Calculated properties

CTiO₄ (I4₁/amd) by DFT (PBEsol) -> hole eff. mass (directional harmonic avg.) 1.954 mₑ
ScPb₂SbO₆ (Imm2), -0.8% biaxial strain in the (100) plane by DFT (PBE) -> hole eff. mass (directional harmonic avg.) 0.693 mₑ, ΔE vs. the undeformed cell 1.312 meV per atom, avg. in-plane stress (+ = tension) -1.754 GPa
Na₂TaNbO₆ (P4/mmm), -1.5% biaxial strain in the (001) plane by DFT (PBE) (remark: doubtful) -> hole eff. mass (directional harmonic avg.) 1.661 mₑ
ZnSiN₂ (R3m) by r2SCAN+D3(BJ) -> hole eff. mass (directional harmonic avg.) 0.666 mₑ